| Compound | System | Functional | Remark | Result |
|---|---|---|---|---|
| amorphous InGaZnO_x (In/Ga/Zn molar ratio 4/2/3) | O atom (bonded to 1 In, 2 Ga and 1 Zn; 3.01 Å from the defect) at an O vacancy holding one H (charge +1; as H on metal; the missing O was bonded to 2 In and 1 Ga; nearest metals Ga at 1.7 Å, In at 2.2 Å, In at 2.3 Å, Zn at 2.7 Å and Zn at 3.5 Å) | HSE06 on r2SCAN geometries | such values missed their lab check; a learned potential made the glass | ¹⁷O C_Q 2.17 MHz |
| a-GaZnO (Ga:Zn = 5:1) | O atom (bonded to 3 Ga; 3.38 Å from the defect) at an O vacancy holding one H (charge -1; as H on metal; the missing O was bonded to 3 Ga; nearest metals Ga at 1.6 Å, Ga at 1.8 Å, Ga at 2.1 Å, Ga at 3.4 Å and Ga at 3.4 Å) | LAK on r2SCAN geometries | such values missed their lab check; a learned potential made the glass; metals trap two of the electrons, and in HSE06 such forms are almost never as stable as charge +1 | ¹⁷O C_Q 5.37 MHz |
| amorphous InGaZnO_x (In/Ga/Zn molar ratio 10/1/1) | O atom (bonded to 4 In; 2.53 Å from the defect) at an O vacancy (charge 0; the missing O was bonded to 4 In; nearest metals In at 2.0 Å, In at 2.0 Å, In at 2.5 Å, In at 3.0 Å and Zn at 3.4 Å) | HSE06 on r2SCAN geometries | such values missed their lab check; a learned potential made the glass; it may ionize in a larger cell | ¹⁷O C_Q -1.97 MHz |
| amorphous In-Ga-Zn oxide (In:Ga:Zn = 1:1:4) | O atom (bonded to 3 In and 1 Zn; 3.89 Å from the defect) at interstitial H (charge +1; as a hydroxyl; nearest metals Zn at 2.5 Å, In at 2.6 Å, Ga at 2.7 Å, In at 2.8 Å and Zn at 2.9 Å) | r2SCAN | such values missed their lab check; a learned potential made the glass | ¹⁷O C_Q 2.24 MHz; EFG tensor asymmetry 0.40 |
| a-InZnO (In:Zn = 1:1) | O atom (bonded to 3 In; 3.79 Å from the defect) at an O vacancy holding two H (charge +2; as one H on metal and a hydroxyl; the missing O was bonded to 2 In and 1 Zn; nearest metals Zn at 1.9 Å, In at 2.0 Å, In at 2.3 Å, In at 3.2 Å and In at 3.4 Å) | LAK on r2SCAN geometries | such values missed their lab check; a learned potential made the glass | ¹⁷O C_Q 4.95 MHz |
| melt-quenched amorphous InGaZnO4 (quench rate 270 K/ps) | O atom (bonded to 1 In and 2 Ga; 3.15 Å from the defect) at an O vacancy (charge +2; the missing O was bonded to 1 In, 1 Ga and 1 Zn; nearest metals Ga at 1.7 Å, Zn at 2.4 Å, In at 2.9 Å, Zn at 3.1 Å and In at 3.6 Å) | LAK on r2SCAN geometries | such values missed their lab check; a learned potential made the glass; the structure isn't a minimum in HSE06 | ¹⁷O C_Q 5.14 MHz |
| amorphous InGaZnO_x (In/Ga/Zn molar ratio 3/1/1) | O atom (bonded to 3 In; 3.98 Å from the defect) at an O vacancy holding one H (charge -1; as H on metal; the missing O was bonded to 2 In and 1 Ga; nearest metals Ga at 1.9 Å, In at 2.2 Å, In at 2.5 Å, In at 3.5 Å and In at 3.7 Å) | HSE06 on r2SCAN geometries | such values missed their lab check; a learned potential made the glass; it may ionize in a larger cell; metals trap two of the electrons, and in HSE06 such forms are almost never as stable as charge +1 | ¹⁷O C_Q -2.83 MHz |
| amorphous In-Ga oxide (In:Ga = 3:1) | O atom (bonded to 3 In and 1 Ga; to 2 In and 1 Ga without the defect; 2.71 Å from the defect) at interstitial H (charge -1; as H on metal; nearest metals Ga at 1.5 Å, In at 2.3 Å, In at 2.5 Å, In at 3.3 Å and Ga at 3.4 Å) | r2SCAN | such values missed their lab check; a learned potential made the glass; usually not the lowest form at this charge; includes a lasting rearrangement of the glass | ¹⁷O C_Q 3.52 MHz; EFG tensor asymmetry 0.42 |
| amorphous In-Zn oxide (In:Zn = 1:3) | O atom (bonded to 2 In and 2 Zn; 2.90 Å from the defect) at an O vacancy holding one H (charge -1; as H on metal; the missing O was bonded to 1 In and 3 Zn; nearest metals Zn at 1.9 Å, Zn at 2.0 Å, Zn at 2.1 Å, In at 2.1 Å and Zn at 3.0 Å) | LAK on r2SCAN geometries | such values missed their lab check; a learned potential made the glass; it may ionize in a larger cell; metals trap two of the electrons, and in HSE06 such forms are almost never as stable as charge +1 | ¹⁷O C_Q -2.46 MHz |
| amorphous In-Ga-Zn oxide (In:Ga:Zn = 1:1:2) | O atom (bonded to 1 In and 2 Zn at 1.91 to 2.02 Å), defect-free, quenched sample 5 | HSE06 on r2SCAN geometries | such values missed their lab check; a learned potential made the glass | ¹⁷O C_Q 5.28 MHz |
| a-GaZnO (Ga:Zn = 1:1) | O atom (bonded to 2 Ga and 1 Zn; 3.10 Å from the defect) at an O vacancy holding two H (charge 0; as two H on metals; the missing O was bonded to 2 Ga and 2 Zn; nearest metals Ga at 1.9 Å, Zn at 2.3 Å, Zn at 2.7 Å, Zn at 3.0 Å and Ga at 3.0 Å) | HSE06 on r2SCAN geometries | such values missed their lab check; a learned potential made the glass | ¹⁷O C_Q 6.50 MHz |
| amorphous In-Ga-Zn oxide (In:Ga:Zn = 5:1:6) | O atom (bonded to 1 Ga and 3 Zn; 2.94 Å from the defect) at interstitial H (charge -1; as H on metal; nearest metals Zn at 1.7 Å, Zn at 1.8 Å, Zn at 2.7 Å, Zn at 3.1 Å and Zn at 3.2 Å) | LAK on r2SCAN geometries | such values missed their lab check; a learned potential made the glass; usually not the lowest form at this charge | ¹⁷O C_Q -3.41 MHz |
| amorphous In-Ga-Zn oxide (In:Ga:Zn = 2:1:3) | O atom (bonded to 1 In, 1 Ga and 2 Zn; 3.54 Å from the defect) at interstitial H (charge +1; as a hydroxyl; nearest metals Zn at 2.4 Å, Zn at 2.4 Å, In at 2.7 Å, In at 2.8 Å and In at 2.8 Å) | r2SCAN | such values missed their lab check; a learned potential made the glass | ¹⁷O C_Q -2.70 MHz; EFG tensor asymmetry 0.73 |
| amorphous In-Ga-Zn oxide (In:Ga:Zn = 2:1:1) | O atom (bonded to 4 In; 3.36 Å from the defect) at interstitial H (charge -1; as a hydroxyl; nearest metals Zn at 2.4 Å, Ga at 2.9 Å, In at 2.9 Å, In at 2.9 Å and In at 3.0 Å) | r2SCAN | such values missed their lab check; a learned potential made the glass; it may ionize in a larger cell; metals trap two of the electrons, and in HSE06 such forms are almost never as stable as charge +1 | ¹⁷O C_Q 2.07 MHz; EFG tensor asymmetry 0.70 |
| a-InZnO (In:Zn = 5:1) | O atom (bonded to 3 In and 1 Zn; 2.99 Å from the defect) at an O vacancy holding two H (charge +2; as one H on metal and a hydroxyl; the missing O was bonded to 4 In and 1 Zn; nearest metals Zn at 2.0 Å, In at 2.3 Å, In at 2.6 Å, In at 2.7 Å and In at 2.8 Å) | r2SCAN | such values missed their lab check; a learned potential made the glass; the sign means little, as η is near 1 | ¹⁷O C_Q -1.89 MHz; EFG tensor asymmetry 0.99 |
| a-InZnO (In:Zn = 2:1) | O atom (bonded to 3 In and 1 Zn at 2.03 to 2.24 Å), defect-free, quenched sample 2 | r2SCAN with semicore states | such values missed their lab check; a learned potential made the glass | ¹⁷O C_Q -1.87 MHz |